Calculated properties

[ωB97M-V//ωB97X-D3(BJ)] gaseous CoCl, name: cobalt monochloride (remark: not checked against measurements; not a one-electron transition, so may not be a spectrum's first strong band): IE_v = 8.77 eV
[PBE0-D3(BJ)//ωB97X-D3(BJ)] gaseous MoO2F2, name: difluorodioxomolybdenum (remark: not checked against measurements): IE_v = 12.32 eV, AIE = 11.97 eV, EA_vert = 1.09 eV, EA (adiabatic) = 2.04 eV, first VDE of the corresponding monoanion = 2.85 eV